DFT results

formula & space group & system & theory & remark & result \\
\hline
adsorbate-free Al(111) & - & surface Al atom (bonded to 6 Al, and to W of the adsorbate; level with the adsorbate-free surface's top heavy atom) beside the adsorbed product of the step WCl4* → WCl3* + Cl* (earlier: WCl5 dissociates at its bond to Cl), adsorption density 0.91 nm⁻² & r2SCAN+rVV10 & the product may have lower forms & shortest Al–Al bond length 2.64 Å; largest bonded Al–Al distance 3.01 Å; aluminum–tungsten bond distance to the adsorbate 2.55 Å \\
wurtzite gallium mononitride & No. 186 & Ge–Li complex (Ge_Ga–Li_Ga), μ_tot(q = 0) = 1 μB, μ_tot(q = -1) = 0 μB & r2SCAN & from an extrapolated curve; such values missed their lab check & relaxation energy in charge state 0, from the equilibrium geometry of charge state -1 0.37 eV; Huang-Rhys parameter for charge state 0, from the relaxed geometry of charge state -1 9.2 \\
amorphous In-Ga-Zn oxide (In:Ga:Zn = 3:1:1) & - & O atom (neighbours Ga at 1.84 Å (which has 3 O), In at 2.10 Å (6 O), In at 2.17 Å (5 O); 3.07 Å from the defect) at an O vacancy with one H 2.9 Å away (charge 0; as H on metal; the missing O was bonded to 2 In, 1 Ga and 1 Zn; the metals nearest to the vacant site are Ga at 1.6 Å, In at 2.2 Å, In at 2.3 Å, Zn at 2.4 Å and Ga at 3.2 Å) & r2SCAN & not checked against measurements; a learned potential made the glass; the structure isn't a minimum in HSE06; it may ionize in a larger cell; this form is never the stable one in HSE06 & isotropic ¹⁷O hyperfine constant a_iso -42.5 MHz; smallest-magnitude ¹⁷O A-tensor principal component -32.5 MHz; principal value of A(¹⁷O) with the second-largest magnitude -32.6 MHz; principal value of A(¹⁷O) with the largest magnitude -62.2 MHz \\
adsorbate-free Ru(0001) & - & band of the torsion of CH3 bonded to N (mixed with the skeletal bend at N bonded to two C, Hf and Ru; rock of CH3 bonded to N; the higher in wavenumber of 2 such; one mode per cell) at the reacting site after the step Hf(NMe2)4 → Hf(NMe2)3* + NMe2*, cell area 1.0 nm² & rev-vdW-DF2 & not checked against measurements; the product may have lower forms & IR intensity per cell with the field normal to the surface 0.7 km/mol \\
the gas-phase protolysis RhH2F4 + H2 → RhH3F3 + HF & - & - & ωB97X-D3(BJ) & a species has a lower, rearranged form; a species is a high-lying quartet, not what would really form & Rh–F bond distance (reacting bond, first reactant) 1.81 Å; Rh–F Mayer bond order in the first reactant (reacting bond) 0.91; Hirshfeld partial charge on the Rh atom of the first reactant 0.77 e \\
amorphous Ga-Zn mixed oxide with a molar Ga-to-Zn ratio of 2:1 & - & O vacancy (charge +1; the missing O was bonded to 2 Ga and 1 Zn; nearest metals Ga at 1.6 Å, Zn at 1.8 Å, Ga at 3.1 Å, Zn at 3.3 Å and Ga at 3.5 Å) & HSE06 & not checked against measurements; a learned potential made the glass & E(q) − [E(q+1) + E(q−1)]/2 (positive means charge state q is never stable) 0.48 eV \\
aqueous reaction SiF₂NH(SiH₂NH) (ring cluster model of silicon nitride) + H₃O⁺ with acid hydrolysis of the Si–N bond at SiF₂-NH & - & 3 additional explicit water molecules, 1 M etchant, direct pathway without adduct formation & r2SCAN-D4/SMD//B3LYP-D4 & this method missed its lab check & ΔG_RC relative to isolated reactants (T = 25 °C) 30.1 kJ mol⁻¹; free energy of the product complex with respect to the isolated reactants at 25 °C -113.2 kJ mol⁻¹ \\
an N dangling bond (backed by three Ga) near the interface of HfO2 on GaN(0001) & - & 1.2 Å into the GaN from interface 2, the N face, (000-1), of GaN against HfO2, total charge 0, reaction: N• + H2 → N-H + H & LC-ωPBE & one path at one site in one model; the released atom ends up bonded, not free; the products have a lower arrangement; not checked against measurements & energy change from the isolated neutral dangling bond and gaseous H₂ to the final state -1.33 eV \\
amorphous HfO₂ film on a monolayer of MoS₂ & - & O atom (bonded to 1 H at 0.97 Å and 2 Hf at 2.10 to 2.19 Å; bonded to the added H; 1.0 Å into the amorphous HfO2 from the interface) at Cl on S's site with added H (charge +2; 0.6 Å into the monolayer MoS2 from the interface) in a stack & HSE06 ΔSCF on HSE06+D3(BJ) geometries & atoms' shifts narrowly missed their lab check; one small model of the interface & O 1s core-level shift (CLS) referenced to the same atom in the defect-free cell 2.75 eV \\
polar orthorhombic (Pca21) Hf0.5Zr0.5O2 with Ho on 18.8% of the cation sites and compensating vacancies on 4.69% of the O sites & - & stress-free, one quasi-random Hf13Zr13Ho6O61 cell, single domain, axis 1 the long one and 3 along the polarization as counted from fluorite & LDA & not checked against measurements; the polar phase is strongly distorted; a more distorted form of the stress-free polar phase is lower & piezoelectric tensor element e31 3.72 C/m2; piezoelectric tensor element e32 0.66 C/m2; piezoelectric tensor element e15 0.49 C/m2; piezoelectric tensor element e24 0.85 C/m2 \\
Rh(CH₂CHCH₂)(CO)₂ adsorbate on the RhAl(110) slab with mixed Al–Rh termination and a pre-existing H adlayer of 7.9 atoms/nm² & - & surface cell area 1.01 nm² & rev-vdW-DF2 & this method missed its lab check on clean surfaces & energy of adsorption (negative = exothermic) -2.24 eV; change in adsorption energy relative to the clean surface (positive = weaker binding) 0.72 eV \\
subsurface interstitial O under the Al/Co-terminated CoAl(110) surface & - & the most weakly bound atom of an adsorbed layer of 4.4 O atoms/nm² (3 per cell), with the others left on the surface, most stable site 2.15 to 4.3 Å deep & RPBE on rescaled rev-vdW-DF2 geometries & the same calculation in rev-vdW-DF2 missed its lab check on pure metals; magnetic, but relaxed without spin & E − E(O on surface) 3.15 eV \\
wurtzite aluminium nitride & No. 186 & B–B complex (B_Al–B_Al), charge -1, spin 1/2, about C1 symmetry, nucleus: Al with 4 N at 1.89 to 1.92 Å, 3.1 Å from the atom with the most spin & DD-PBE0 on HSE06 geometries & this charge is never the stable one & ²⁷Al C_Q 2.18 MHz; local spin population from Voronoi analysis 0.014 electrons \\
short-circuited Mo(110)/Pca2_1-HfO₂(001)/Mo(110) heterostructure & - & 8 cation planes thick, bcc Mo strained to fit the film, abrupt single-domain model, polarization counted from cubic fluorite, with 1/2 O added and 1/2 H added for each outermost cation at its top interface, polarized toward the top interface & r2SCAN+rVV10 & not checked against measurements & change in conduction band offset at the top electrode relative to the stoichiometric interface -0.65 eV \\
freestanding (0001)-oriented α-Al₂O₃ (corundum structure, R3̄c) film 7 cation layers thick & - & hkl for a, b, c = 4.8, 4.8, 13.0 Å, (2×2) lateral supercell, no adsorbates, 1 La_Al in each 78 Å² surface cell, dopants mid-film & one-shot HSE06 on r2SCAN+rVV10 orbitals and geometries & not checked against measurements; the k-mesh can miss a band edge & ionisation energy on the higher-vacuum-level side 7.21 eV; ionisation energy on the lower-vacuum-level side 6.54 eV; electron affinity referenced to the higher of the slab's two vacuum levels 1.85 eV; lower-vacuum-level-side electron affinity 1.18 eV; theoretical E_gap (counting any surface states) 5.36 eV \\
bare β-Si3N4(0001) & - & C atom (bonded to N and 3 C) of intact adsorbed Ta(NtBu)(NEt2)3, coverage 0.67 per nm² & r2SCAN+rVV10 & the surface is metastable, as it has a lower form & r(C-N) 1.44 Å; internuclear distance of the carbon-carbon bond 1.53 Å; height above the topmost non-hydrogen atom of the adsorbate-free surface 3.3 Å \\
hydroxylated α-Al2O3(1-102), with 4.1 terminal OH and 4.1 bridging OH per nm² & - & Cl atom (in Cl3Si; bonded to Si; one of 3 alike) of reacted SiCl4 (split into Cl3Si (on O) and Cl (on Al)), coverage 0.82 per nm² & PBEsol ΔSCF on r2SCAN+rVV10 geometries & not checked against measurements; other products may be lower & chemical shift ΔE_b of the chlorine 2p3/2 binding energy relative to chlorine bonded to silicon in SiCl₄ vapour -0.76 eV \\
(100) HfF₄ & - & ligand transfer F* + AlCl(CH3)2 → Cl* + AlF(CH3)2, which hands Cl to a top Hf atom (originally bonded to 6 F), 1.52 nm² surface cell & HSE06-D3(BJ)//r2SCAN+rVV10 & not checked against measurements & energy of the most strongly bound state found relative to the separated reactants -1.91 eV; energy change from the most tightly bound state found to the separated products 1.91 eV \\
solid Cr(C17H23)2 (C17H23 has SMILES CC(C)(C)c1c[c-](C(C)(C)C)c2ccccc12) & - & P21/c phase, molecular solid, 4 formula units in each primitive cell & rev-vdW-DF2 & this method missed its lab check on differences between like compounds; this functional's sublimation energies depend on the pseudopotentials & static energy of sublimation ΔE_sub, phonons and molecular vibrations excluded 155.6 kJ mol⁻¹; Δ_subH at 298 K (approximated by static Δ_subE − 2RT) 150.6 kJ mol⁻¹; negative of the intermolecular contribution to the lattice energy (−U_inter) 160.8 kJ mol⁻¹; negative of the monomer deformation energy in the crystal (−E_def) -5.2 kJ mol⁻¹ \\
N vacancy close to the GaN(11̄00)/SiO₂ interface & - & 6.2 Å deep in GaN, measured from interface 1, 4-fold coordinated by Ga & HISS & one site in one model; the same calculation in HSE06 missed its lab check & Hubbard U of the defect level, U_eff, with q = +2 as the middle charge state -0.03 eV; Hubbard U of the defect level, U_eff, with q = +1 as the middle charge state 2.64 eV; Hubbard U of the defect level, U_eff, with q = 0 as the middle charge state 0.14 eV \\
a single Ir adatom on Pt(111) under 1.5% of biaxial tension & - & - & PBEsol & not checked against measurements; functionals disagree on its spin & minimum activation energy for surface diffusion by hopping 0.515 eV \\
CCHCHCHC(a) → CCHCHCC(a) + H(a) on RuAl(110)-Al/Ru & - & - & harmonic transition-state theory on optB88-vdW//rev-vdW-DF2 & the same calculation in rev-vdW-DF2 missed its lab check on barriers & log10 of the forward rate constant in s⁻¹ at 200 °C -0.3; log10 of the forward rate constant in s⁻¹ at 300 °C 2.1; log10 of the forward rate constant in s⁻¹ at 400 °C 3.8; base-10 logarithm of the per-site reverse rate constant in s⁻¹ at 300 °C and unit coverages 4.6 \\
the gas-phase ligand exchange WCl6 + Al(N(CH3)2)3 → W(N(CH3)2)Cl5 + Al(N(CH3)2)2Cl & - & - & ωB97X-D3(BJ) (ωB97X-V for some structures) & - & relative entropy ΔS of the singlet TS in step 1 of 2 at 298 K and 1 bar (separated reactants as zero) -171.4 J/(mol K); zero-point correction to the barrier measured from the separated reactants for step 1 of 2 on the singlet pathway -0.5 kJ mol⁻¹ \\
4H-carborundum & - & P–Ti complex (P_C–Ti_Si), 4H polytype, charge +1, on the C site with 4 Si at 1.89 Å and the Si site with 4 C at 1.88 to 1.89 Å, atom: C with 3 Si at 1.85 to 1.88 Å and 1 Ti at 1.98 Å, 2.0 Å from the defect & PBEsol ΔSCF on r2SCAN geometries & such values missed their lab check & C 1s binding energy shift with respect to the corresponding site in the pristine bulk -0.14 eV; C 1s core-level binding energy shift relative to the average over C sites in the perfect crystal -0.16 eV \\
interstitial H defect in the near-interface region of a HfO₂/SiO₂/Si₀.₇₅Ge₀.₂₅(001) stack with the Si₀.₇₅Ge₀.₂₅ strained to match Si & - & 1.4 Å into the amorphous SiO2 from interface 4, the lower (001) face of Si0.75Ge0.25 against SiO2, bonded to 1 Si at charge +1, bonded to 1 Si at charge -1, Fermi level at the VBM of Si0.75Ge0.25, against H2 molecules & r2SCAN & one site in one model; its rebonding leaves an atom further out short of a bond; not checked against measurements & E_form(q = +1) 0.91 eV; E_form(q = 0) 0.96 eV; E_form(q = -1) 1.47 eV \\
Ru atom inserted into amorphous MgAl₂O₄ & - & in the +4 charge state, mean over the most stable site of each cell & r2SCAN & this method missed its lab check; a learned potential made the glass & first-neighbour distance of the Ru atom 1.96 Å \\
one Re atom on a free-standing octahedral (1T) TiS₂ monolayer missing one S atom from the upper face and a nearest S atom from the lower face & - & - & rev-vdW-DF2 on r2SCAN+rVV10 geometries & the same calculation in r2SCAN+rVV10 missed its lab check; includes a lasting relaxation of the sheet; the empty opening is metastable & E_TS (through-sheet penetration, free atom = 0) -4.43 eV; transition-state energy of through-layer migration, adatom on the pristine layer as reference 0.85 eV \\
amorphous InGaZnO₄ surface carrying 6.9 × 10¹⁴ OH/cm² & - & band of the O-H stretch of OH bonded to Ga and In (one mode per cell) at the reacting site after the step O-H* + O-HfCl3* → (O)2HfCl2* + HCl (earlier: HfCl4 binds at O-H and loses Cl as HCl), cell area 1.2 nm² & PBEsol & such values missed their lab check in r2SCAN+rVV10; one small patch, and a learned potential made the glass; the product may have lower forms & harmonic vibrational frequency 3691 cm^-1 \\
Ga1 Pt1 Zr1 & No. 189 & - & r2SCAN & not checked against measurements; the lattice has imaginary phonons at 295 K in one or more functionals & A_FS (sum of spin-up and spin-down) 11.0 Å⁻²; Fermi velocity averaged over the Fermi surface 5.89 ×10⁵ m/s; Fermi-level DOS per atom 0.210 states/(eV atom) \\
the aqueous cleavage of the In-O bond of In(OH)2(H2O)-OIn(OH)2(H2O) (a cluster model of In2O3) by water & - & 3 further explicit waters, in pure water, hydrolysis & ωB97M-V/SMD//B3LYP-D4 & this method missed its lab check; includes the metal's uptake of water; the metal may hold too few waters; forms with a further bridge, which can be much lower, were left out & electronic energy change from isolated reactants to the transition state for indium–oxygen bond cleavage -77.9 kJ mol⁻¹; electronic energy of the product complex relative to the isolated reactants -79.9 kJ mol⁻¹ \\
adsorbate-free Cu(111) & - & Ge atom (bonded to 4 N) of intact adsorbed Ge(NMe2)4, adsorption density 1.14 nm⁻² & r2SCAN ΔSCF on r2SCAN+rVV10 geometries & not checked against measurements; a 3p hole stands in for the 3d one; the hole is probably overscreened in this small cell & core-level Ge 3d5/2 binding-energy shift (relative to Ge bonded to 4 N in gaseous Ge(NMe2)4, after adding the adsorbate-free surface's work function) 0.79 eV; final-state (screening) part of the Ge 3d5/2 shift (relative to Ge bonded to 4 N in gaseous Ge(NMe2)4, after adding the adsorbate-free surface's work function) -1.57 eV \\
amorphous Si₃₀B₈O₇₂ (borosilicate glass, 4 B : 15 Si) & - & one He atom, site of lowest insertion energy in one supercell, nearest atom of the unperturbed glass 2.92 Å from its center, tightest contact He–O 2.93 Å & PBE0-D3(BJ) on r2SCAN+rVV10 geometries & not checked against measurements; the glass is a bond-switching model & solution energy E_sol (gas-phase reference, negative = bound) -0.04 eV \\